According to PET-OMat-S (machine-learned potential), Mg<sub>2</sub>Cd<sub>2</sub>Hg<sub>4</sub>Te<sub>7</sub>Se in I4mm (remark: doubtful: the cell and its end members may not have kept one structure) has an energy relative to the composition-weighted average of MgCdHg<sub>2</sub>Te<sub>4</sub> and MgCdHg<sub>2</sub>Se<sub>4</sub> in their P4mm forms of 12.78 meV/atom.